1. amorphous In-Ga-Zn oxide (In:Ga:Zn = 1:4:1), O atom (bonded to 1 In and 2 Ga; 3.88 Å from the defect) at an O vacancy (charge +2; the missing O was bonded to 3 Ga; nearest metals Ga at 1.6 Å, Ga at 2.3 Å, Ga at 3.0 Å, Ga at 3.2 Å and Ga at 3.3 Å): HSE06 on r2SCAN geometries (remark: such values missed their lab check; a learned potential made the glass; includes a lasting rearrangement of the glass) ¹⁷O NMR quadrupolar coupling parameter C_Q 6.07 MHz
2. amorphous In-Ga-Zn-O (In:Ga:Zn = 1:2:1), O atom (bonded to 3 Ga at 1.89 to 1.92 Å), sample 5, generated by quenching, no defect introduced: HSE06 on r2SCAN geometries (remark: such values missed their lab check; a learned potential made the glass) ¹⁷O NMR quadrupolar coupling parameter C_Q 6.03 MHz
3. amorphous indium-zinc oxide (2:1 In:Zn), O atom (bonded to 1 In and 3 Zn at 1.96 to 2.12 Å) (the higher in coupling of 2 such), sample 7, generated by quenching, no defect introduced: r2SCAN (remark: such values missed their lab check; a learned potential made the glass; the sign means little, as η is near 1) ¹⁷O NMR quadrupolar coupling parameter C_Q 2.43 MHz, electric field gradient asymmetry parameter 0.99
4. amorphous gallium-zinc oxide (1:5 Ga:Zn), O atom (bonded to 1 Ga and 2 Zn; 2.92 Å from the defect) at interstitial H (charge -1; as H on metal; nearest metals Zn at 1.6 Å, Zn at 1.7 Å, Ga at 3.3 Å, Zn at 3.4 Å and Zn at 3.5 Å): r2SCAN (remark: such values missed their lab check; a learned potential made the glass; usually not the lowest form at this charge; includes a lasting rearrangement of the glass) ¹⁷O NMR quadrupolar coupling parameter C_Q 6.43 MHz, electric field gradient asymmetry parameter 0.68
5. amorphous gallium-zinc oxide (5:1 Ga:Zn), O atom (bonded to 2 Ga and 1 Zn; 3.97 Å from the defect) at an O vacancy (charge +2; the missing O was bonded to 2 Ga and 2 Zn; nearest metals Ga at 2.2 Å, Ga at 2.4 Å, Zn at 2.5 Å, Zn at 2.8 Å and Ga at 3.4 Å): HSE06 on r2SCAN geometries (remark: such values missed their lab check; a learned potential made the glass) ¹⁷O NMR quadrupolar coupling parameter C_Q 5.31 MHz
6. amorphous In-Ga-Zn-O (In:Ga:Zn = 3:1:1), O atom (bonded to 2 In and 2 Ga; 1.59 Å from the defect) at an O vacancy (charge +2; the missing O was bonded to 2 In and 1 Ga; nearest metals Ga at 1.7 Å, In at 2.1 Å, In at 2.3 Å, In at 3.2 Å and Ga at 3.3 Å): HSE06 on r2SCAN geometries (remark: such values missed their lab check; a learned potential made the glass) ¹⁷O NMR quadrupolar coupling parameter C_Q -2.87 MHz
7. amorphous In-Ga-Zn-O (In:Ga:Zn = 3:2:1), O atom (bonded to 2 In and 1 Ga; 1.74 Å from the defect) at interstitial H (charge +1; as a hydroxyl; nearest metals Zn at 2.4 Å, Ga at 2.5 Å, Zn at 2.5 Å, In at 2.9 Å and In at 3.1 Å): r2SCAN (remark: such values missed their lab check; a learned potential made the glass; the sign means little, as η is near 1) ¹⁷O NMR quadrupolar coupling parameter C_Q 5.04 MHz, electric field gradient asymmetry parameter 0.93
8. amorphous indium-gallium oxide (1:5 In:Ga), O atom (bonded to 3 In and 1 Ga at 1.85 to 2.26 Å), sample 3, generated by quenching, no defect introduced: r2SCAN (remark: such values missed their lab check; a learned potential made the glass) ¹⁷O NMR quadrupolar coupling parameter C_Q -1.68 MHz, electric field gradient asymmetry parameter 0.53
9. amorphous In-Ga-Zn oxide (In:Ga:Zn = 5:1:6), O atom (bonded to 2 In and 2 Zn at 1.98 to 2.52 Å), defect-free, quenched sample 7: HSE06 on r2SCAN geometries (remark: such values missed their lab check; a learned potential made the glass) ¹⁷O NMR quadrupolar coupling parameter C_Q 3.41 MHz
10. amorphous In-Ga-Zn-O (In:Ga:Zn = 10:1:1), O atom (bonded to 3 In and 1 Ga; 3.19 Å from the defect) at an O vacancy holding two H (charge 0; as two H on metals; the missing O was bonded to 2 In and 1 Ga; nearest metals In at 1.8 Å, In at 2.1 Å, Ga at 2.9 Å, In at 3.2 Å and In at 3.5 Å): r2SCAN (remark: such values missed their lab check; a learned potential made the glass; the sign means little, as η is near 1) ¹⁷O NMR quadrupolar coupling parameter C_Q -4.36 MHz, electric field gradient asymmetry parameter 0.99
11. amorphous In-Zn oxide (In:Zn = 1:1), O atom (bonded to 3 In and 1 Zn; 3.13 Å from the defect) at interstitial H (charge -1; as H on metal; nearest metals Zn at 1.7 Å, In at 1.9 Å, Zn at 2.9 Å, Zn at 3.3 Å and Zn at 3.4 Å): r2SCAN (remark: such values missed their lab check; a learned potential made the glass; usually not the lowest form at this charge; includes a lasting rearrangement of the glass) ¹⁷O NMR quadrupolar coupling parameter C_Q -1.43 MHz, electric field gradient asymmetry parameter 0.81
12. a-Ga₂O₃, O atom (bonded to 3 Ga; 3.82 Å from the defect) at an O vacancy with one H 2.4 Å away (charge -1; as H on metal; the missing O was bonded to 4 Ga; the metals nearest to the vacant site are Ga at 1.2 Å, Ga at 1.5 Å, Ga at 3.2 Å, Ga at 3.4 Å and Ga at 3.4 Å): r2SCAN (remark: such values missed their lab check; a learned potential made the glass; metals trap two of the electrons) ¹⁷O NMR quadrupolar coupling parameter C_Q 5.68 MHz, electric field gradient asymmetry parameter 0.19
13. amorphous In-Ga-Zn-O (In:Ga:Zn = 2:1:3), O atom (bonded to 3 In and 1 Zn; 3.25 Å from the defect) at interstitial H (charge -1; as H on metal; nearest metals Ga at 1.6 Å, In at 2.1 Å, In at 2.9 Å, Zn at 3.4 Å and Ga at 3.7 Å): r2SCAN (remark: such values missed their lab check; a learned potential made the glass; usually not the lowest form at this charge; includes a lasting rearrangement of the glass; the sign means little, as η is near 1) ¹⁷O NMR quadrupolar coupling parameter C_Q 4.11 MHz, electric field gradient asymmetry parameter 0.92
14. amorphous indium-zinc oxide (1:3 In:Zn), O atom (bonded to 3 In and 1 Zn; 3.94 Å from the defect) at interstitial H (charge +1; as a hydroxyl; nearest metals Zn at 2.3 Å, Zn at 2.5 Å, Zn at 2.5 Å, Zn at 2.5 Å and In at 2.6 Å): HSE06 on r2SCAN geometries (remark: such values missed their lab check; a learned potential made the glass) ¹⁷O NMR quadrupolar coupling parameter C_Q -2.36 MHz
15. amorphous In-Ga-Zn-O (In:Ga:Zn = 4:1:1), O atom (bonded to 2 In and 1 Zn; 3.80 Å from the defect) at an O vacancy holding two H (charge +2; as one H on metal and a hydroxyl; the missing O was bonded to 4 In; nearest metals In at 2.1 Å, In at 2.3 Å, In at 2.5 Å, In at 2.6 Å and Ga at 3.3 Å): HSE06 on r2SCAN geometries (remark: such values missed their lab check; a learned potential made the glass) ¹⁷O NMR quadrupolar coupling parameter C_Q 4.10 MHz
16. amorphous indium-gallium oxide (1:1 In:Ga), O atom (bonded to 4 Ga; 3.16 Å from the defect) at an O vacancy (charge 0; the missing O was bonded to 1 In and 2 Ga; nearest metals In at 1.3 Å, Ga at 1.6 Å, In at 3.5 Å, Ga at 3.5 Å and Ga at 3.5 Å): HSE06 on r2SCAN geometries (remark: such values missed their lab check; a learned potential made the glass; includes a lasting rearrangement of the glass) ¹⁷O NMR quadrupolar coupling parameter C_Q -4.22 MHz